{"formula": "CBr2O4", "sg": "Pna21", "xc": "hybrid DFT (HSE06)", "computed Eg^dir [eV]": 3.465, "reciprocal of the direction-averaged inverse hole effective mass [m₀]": 3.569}
{"formula": "Rb2I3BrF2", "sg": "I4mm", "xc": "HISS", "computed Eg^dir [eV]": 2.882, "reciprocal of the direction-averaged inverse hole effective mass [m₀]": 1.174}
{"formula": "Tl2H4AsPO8", "sg": "C2", "xc": "TASK", "computed Eg^dir [eV]": 6.171}
{"formula": "NaAgZnSnS4", "sg": "I-4", "case": "+2% biaxial strain in the (100) plane", "xc": "DD-r²SCANH", "computed Eg^dir [eV]": 2.362}